TcHfSr2O6 in Fm-3m, cubic; r2SCAN; spacing between the uppermost valence band and the next one of like spin: 0.40 eV
SnFeLi4O6 in C2, monoclinic; r2SCAN+U; spacing between the uppermost valence band and the next one of like spin: 0.87 eV
Mn2HgRb3Br9 in P-3m1, trigonal; r2SCAN+U+rVV10; spacing between the uppermost valence band and the next one of like spin: 0.00 eV
WMgLiF6 in P-31c, trigonal; r2SCAN+U; spacing between the uppermost valence band and the next one of like spin: 0.00 eV